Calculated properties

- GaW (space group #63): HSE06 hybrid DFT formation energy per atom 0.29 eV atom⁻¹
- InZnMg (space group #189): PET-OMAD-S (machine-learned potential) formation energy per atom -0.07 eV atom⁻¹
- AsTaO4 (space group #30): r²SCAN+D3(BJ)-ATM (remark: doubtful: it includes the strain energy of another functional's geometry) formation energy per atom -2.22 eV atom⁻¹
- Zn3Cu3Mg2 (space group #38): PET-MAD-S 1.6 (machine-learned potential) formation energy per atom -0.08 eV atom⁻¹
- SrMg2Sb2 (space group I4/mmm): r2SCAN meta-GGA formation energy per atom -0.80 eV atom⁻¹
- ordered ZnSe0.75Te0.25 (space group #121): r2SCAN meta-GGA formation energy per atom -0.76 eV atom⁻¹
- AlGa3P3As (space group #25): DFT-LDA formation energy per atom -0.44 eV atom⁻¹
- RbScO2 (space group #166): RPA@r²SCAN formation energy per atom -2.69 eV atom⁻¹